DFT results

We ran r2SCAN+rVV10 on the band of the C-C stretch of CH3 bonded to C (mixed with the N-C stretch of CH2 bonded to C and N; rock of CH3 bonded to C; the lower in wavenumber of 2 such; 3 modes per cell) at the reacting site after the step N-H* + Hf(NEtMe)4 → N-Hf(NEtMe)3* + HNEtMe on NH2/H-terminated AlN(10-10) (one NH2 on each surface Al, one H on each surface N) (0.9 nm² surface cell) (remark: noisy force constants; the product may have lower forms) and found that its Cartesian interatomic force constant along the bond is 17.2 eV/Å² and its share of the assigned vibration in the band is 27 %.

When an N atom (bonded to 2 C and Hf, and to La of the surface; one of 3 alike) of intact adsorbed Hf(NMe2)4 on La2O3(0001) (hexagonal phase, clean surface) (surface coverage 0.83 nm⁻²) is calculated with PBEsol ΔSCF on r2SCAN+rVV10 geometries (remark: its lab check passed, but had no case like this; a little less sure, as it converged slowly), the N 1s core-level binding energy (CLBE, from the surface's pre-adsorption vacuum level, aligned to one measured peak) is 402.54 eV.

We ran HSE06 ΔSCF on r2SCAN geometries on an In atom (neighbours O at 2.03, 2.08, 2.22 and 2.22 Å; H at 1.82 Å; nearest metal Ga at 2.92 Å; 1.82 Å from the defect) at an O vacancy holding one H (charge +1; as H on metal; the missing O was bonded to 3 In and 1 Ga; nearest metals In at 2.0 Å, In at 2.1 Å, Ga at 2.4 Å, In at 2.6 Å and In at 3.8 Å) in amorphous In-Ga oxide (In:Ga = 1:1) (remark: not checked against measurements; a learned potential made the glass; without the cell's charged background, about 0.2 eV higher per unit of positive charge) and found that its core-electron binding energy shift ΔCEBE of In 3d from the In mean in the defect-free film is 0.31 eV.

We ran LAK on r2SCAN geometries on an H atom (neighbours In at 1.85 Å (which has 5 O), In at 2.02 Å (5 O); nearest O at 2.58 and 2.62 Å) at an O vacancy holding one H (charge +1; as H on metal; the missing O was bonded to 4 In; nearest metals In at 2.3 Å, In at 2.4 Å, In at 2.5 Å, In at 2.5 Å and In at 3.0 Å) in amorphous In2O3 (remark: such values missed their lab check, which had only other elements; a learned potential made the glass) and found that its ²H QCC (C_Q) is 0.065 MHz and its EFG asymmetry parameter η is 0.11.

When atomic H adsorbed on Al/Ir-terminated IrAl(110) precovered with 7.8 CH3 per nm² (1.02 nm² cell) is calculated with r2SCAN+rVV10//rev-vdW-DF2 (remark: the same calculation in rev-vdW-DF2 missed its lab check on clean surfaces), the ΔEf (vs. H2(g)) is -0.59 eV and the adsorption energy penalty vs. the clean surface (positive = weaker binding) is 0.14 eV.

We ran HSE on a defect pair of Ge replacing Y and an O monovacancy in cubic Y2O3 (Ia-3, No. 206) (charge -2, spin 1/2, on the Y site with 6 O at a mean 2.28 Å, about C1 symmetry, nucleus: O with 4 Y at 2.27 to 2.36 Å, 3.7 Å from the atom with the most spin) and found that its p-orbital spin population in the atom's PAW sphere is 0.011 electrons.

We ran HSE06 on r2SCAN geometries on Si3Ge (P-4m2) with Tl on 3.12% of the Ge sites (3.8×10²⁰ cm⁻³) (ordered alloy, periodic array of neutral dopants, at the undoped r2SCAN lattice, no spin-orbit coupling) (remark: not checked against measurements) and found that its shift of the valence band maximum on doping, referenced to the host atomic cores is 0.196 eV, its Bloch character retained by the valence band edge is 75 %, its percentage contribution of thallium to the valence band maximum (VBM) is 8.4 %, its energy shift of the bottom of the conduction band on doping, with the cores of the host atoms lined up is 0.016 eV, its unfolded weight at the conduction band edge Ec is 99 % and its thallium character of the conduction band edge is 1.3 %.

We ran PBEsol + Landauer transport on Mn replacing Ni at a (101) twin boundary in NiSi (MnP-type) (1.98 solute atoms/nm²) (remark: the same calculation in r2SCAN missed its lab check on pure metals' clean boundaries; a lower structure may exist; the solute hardly binds there; the solute's site lies off the boundary plane; the functionals differ widely on the added resistance; what a magnetic solute adds depends strongly on the functional; may not be converged) and found that its additional specific resistance due to the solute is 0.23 fΩ m², its area-specific resistance is 1.83 fΩ m², its average reflection probability R is 53.7 % and its specific Landauer conductance (per unit area) is 0.2929 ×10¹⁵ S/m².

When the rock-salt phase of Al0.75Sc0.25N containing 4.17 at.% Hf (cation basis) and 4.17 at.% C (anion basis) (stress-free, Al34Sc12Hf2C2N46 SQS supercell, one configuration) is calculated with LDA (remark: the same calculation in r2SCAN+rVV10 missed its lab check), the energy above the wurtzite phase is 54.2 meV per formula unit.

When BHOC(CH3)(CHC(CH3)(O))* → acac* + BH* on Rh(100) (acac: acetylacetonate) is calculated with rev-vdW-DF2 (remark: not checked against measurements; a bond is so stretched that an adsorbate may be little more than its pieces), the reaction energy with each species adsorbed separately is -0.28 eV.

We ran harmonic transition-state theory on rev-vdW-DF2 on the reaction MoCl5* + SiCl3* → MoCl4* + SiCl4* on Si-terminated hexagonal MoSi2(10-11) (remark: this method missed its lab check on barriers; the surface itself rearranges; further bonds break past the saddle) and found that its log10 of the forward rate constant in site⁻¹ s⁻¹ at 200 °C and unit coverages is 3.1, its log10 of the forward rate constant in site⁻¹ s⁻¹ at 300 °C and unit coverages is 4.8, its log10 of the forward rate constant in site⁻¹ s⁻¹ at 400 °C and unit coverages is 6.0 and its log10(k_rev/s⁻¹) at 300 °C, per site at unit coverages is 5.3.

When the ligand transfer F* + Al(C2H5)3 → C2H5* + AlF(C2H5)2, which hands C2H5 to a top Al atom (originally bonded to 3 O and 3 F) on fluorinated α-Al2O3(0001), with 15.3 F per nm² (1.37 nm² cell) is calculated with r2SCAN+rVV10 (remark: not checked against measurements; a surface atom is also pulled from its site), the energy of reaction from the isolated reactants to the adsorbed products, without desorption is 0.28 eV.

We ran r2SCAN+rVV10 on a loss peak (mostly the Sn-H stretch of SnH bonded to three Si) in the infrared difference spectrum (after less before, reacting groups only, field normal to the surface, 20 cm-1 line width) of the step H* + H* → H2(g) (at the two atoms of one dimer (Si-H and Sn-H)) on otherwise clean Si(001)-2×1 (2.4 nm² cell) (remark: the product may have lower forms) and found that its harmonic vibrational wavenumber ν̃ is 1877 cm^-1.

When a Si atom (bonded to 3 C at 1.81 to 1.86 Å and 1 Si at 2.37 Å; bonded to the added Si; 1.3 Å into the 4H-SiC from the interface) at Si on C's site (charge +1; spin moment 1 μB; 0.3 Å into the amorphous SiO2 from the interface) in a stack of SiO2/4H-SiC(1-100) is calculated with HSE (remark: one small model of the interface), the ground-state Si partial charge from intrinsic atomic orbitals is 0.87 e.

We ran rev-vdW-DF2 on SiIN(CH3)2* dissociation to N(CH3)2* + SiI* on Mo5Si3(110)-Si (remark: not checked against measurements) and found that its reaction energy with each species adsorbed separately is -0.37 eV.

We ran r2SCAN ΔSCF on r2SCAN+rVV10 geometries on a Cl atom (bonded to Al, and to Ge of the surface) of intact adsorbed AlMe2Cl on Ge(100)-p(2×2) (clean, buckled dimers) (surface coverage 0.78 nm⁻²) (remark: its lab check passed, but had no case like this; at best metastable, as a reacted form is lower) and found that its Cl 2p3/2 core-level binding energy (CLBE, from the surface's pre-adsorption vacuum level, aligned to one measured peak) is 203.83 eV.